Wulff-shaped particle of non-polar orthorhombic (Pbcn) Hf0.5Zr0.5O2, Δμ<sub>H2O</sub> = -1.0 eV relative to a free H2O molecule at 0 K, bulk and surface energies only by PBEsol on r2SCAN+rVV10 geometries (remark: the same calculation in r2SCAN+rVV10 missed its lab check; rough under about 2 nm) → equivalent sphere diameter below which it is more stable than the monoclinic (P21/c) phase (at that phase's density) 0.57 nm